{"compound": "gas-phase reaction Cr(CO)5(CNMe) → Cr(CO)5 + CNMe", "system": "CNMe: methyl isocyanide", "method": "a collision-limit estimate on ωB97M-V//PBE0-D3(BJ)", "remark": "not checked against measurements", "log10 k_∞ (s⁻¹), upper bound, 200 °C": -1.4, "log10 k_∞ (s⁻¹), upper bound, 300 °C": 2.0, "log10 k_∞ (s⁻¹), upper bound, 400 °C": 4.4}
{"compound": "gas-phase reaction Ti(C5Me5)(OMe)3 → Ti(OMe)3 + C5Me5", "method": "a collision-limit estimate on ωB97M-V//PBE0-D3(BJ)", "remark": "not checked against measurements; unsure, as CCSD(T) disagrees", "log10 k_∞ (s⁻¹), upper bound, 200 °C": -9.2, "log10 k_∞ (s⁻¹), upper bound, 300 °C": -4.0, "log10 k_∞ (s⁻¹), upper bound, 400 °C": -0.3}